First-principles data

Crystal & System & Theory & A_iso(¹³C) [MHz] & Axial component b of the carbon-13 hyperfine tensor (A∥ = a + 2b) [MHz] & net unpaired spin inside the atomic Voronoi polyhedron [electrons] \\
\hline
4H-SiC & (P_Si–V_Si) defect complex, 4H polytype, charge -2, spin 1/2, on the hexagonal site of Si and the quasi-cubic site of Si, about C1 symmetry, nucleus: C with 4 Si at 1.88 to 1.90 Å, 2.92 Å from the atom with the most spin & DD-PBE0 on HSE06 geometries & 14.5 & 5.77 & 0.049 \\